Calculated properties

- BaBe2(BO3)2 (space group C2/c, #15): DFT-r2SCAN electron effective mass in a direction tilted 6 degrees from the a axis 0.53 m₀, electron mass parallel to the b-axis 0.81 m₀, electron m* at 6° relative to the a–b plane normal 0.90 m₀
- CaMn2O4 (space group Pnma, #62): r2SCAN+U formation energy per atom -2.42 eV per atom
- Ba3EuBr4F4 (space group P4mm, #99): r2SCAN+rVV10 first-neighbor distance r(Eu–F) 2.55 Å, first-neighbor distance r(Ba–F) 2.64 Å, first-neighbor distance r(Eu–Br) 3.23 Å, first-neighbor distance r(Br–F) 3.24 Å, first-neighbor distance r(Ba–Br) 3.35 Å
- FrIrF6 (space group C2/m, #12): DFT-r2SCAN splitting between the top valence band and the next same-spin band 0.48 eV
- RbLi2TaSe4 (space group Ama2, #40): r2SCAN with spin–orbit coupling hole-band spin splitting 0.00 meV, valence-band spin-splitting constant 0.05 eV Å, spin-orbit-induced spin splitting in the conduction band 43 meV, spin-splitting coefficient αCB 0.22 eV Å
- ZnMnO3 (space group C2/m, #12): r2SCAN+U first-neighbor distance r(Mn–O) 1.90 Å, first-neighbor distance r(Zn–O) 2.05 Å
- Ta6VAl (space group Pm-3, #200): DFT-r2SCAN average Bader volume per Ta atom 18.5 Å3, average Bader volume per V atom 12.9 Å3, average Bader volume per Al atom 14.3 Å3
- Na2NiCrF7 (space group Imma): r2SCAN+U EFG Vzz (Ni) -2.70 ×10²¹ V/m², asymmetry parameter η of the Ni EFG tensor 0.03, magnitude of CQ(Ni) 10.6 MHz, highest ν_NQR(Ni) 5.29 MHz, EFG Vzz (Cr) 1.55 ×10²¹ V/m², asymmetry parameter η of the Cr EFG tensor 0.33
- Tl2SiF6 (thallium hexafluorosilicate) (space group Fm-3m, #225): DFT-r2SCAN CBM effective mass 0.55 m₀
- Cs3TiF8 (space group Cmcm): DFT-r2SCAN EFG Vzz (Ti) 0.82 ×10²¹ V/m², asymmetry parameter η of the Ti EFG tensor 0.09, magnitude of CQ(Ti) 4.91 MHz, highest ν_NQR(Ti) 1.05 MHz
- Sc2RuGa (space group P4/mmm, #123): DFT-r2SCAN partial DOS of Sc 3d states at EF per eV and Sc atom 0.46, partial DOS of Ru 4d states at EF per eV and Ru atom 0.26, partial DOS of Ga 4s states at EF per eV and Ga atom 0.025, partial DOS of Ga 4p states at EF per eV and Ga atom 0.27
- Ni2CoSb (space group P4/mmm, #123): DFT-r2SCAN average Bader volume per Ni atom 11.5 Å3, average Bader volume per Co atom 11.3 Å3, average Bader volume per Sb atom 16.5 Å3